DFT results

Compound; System; Theory; Remark; Elastic constant C11 [GPa]; Elastic constant C12 [GPa]; Elastic constant C13 [GPa]; Elastic constant C33 [GPa]; Elastic constant C44 [GPa]
wurtzite-structure Ga0.75Sc0.25N with 6.25% anion-site occupancy by oxygen and 2.08% charge-compensating metal-site vacancies; single-domain, fully relaxed Ga35Sc12N45O3 supercell, one special quasi-random structure; PBEsol; not checked against measurements; 271; 128; 111; 238; 71
wurtzite Al0.83Sc0.17N with In on 12.5% of the cation sites; stress-free, one quasi-random Al34Sc8In6N48 cell, single domain; PBEsol; not checked against measurements; 304; 137; 119; 260; 88
GaN (wurtzite), Ca content 12.5% and Si content 12.5% of cation sites; single-domain, fully relaxed Ga36Ca6Si6N48 supercell, one special quasi-random structure; r2SCAN+rVV10; not checked against measurements; 297; 130; 104; 320; 80
wurtzite GaN with Gd on 33.3% of the cation sites; (0001) film at +2% biaxial strain, one quasi-random Ga32Gd16N48 cell, single domain; PBEsol; not checked against measurements; 206; 106; 103; 196; 64